Compound; Space group; Theory; Average volume per atom [Å3/atom]
Rb2RuHgF6; Fm-3m; DFT (PBEsol); 20.9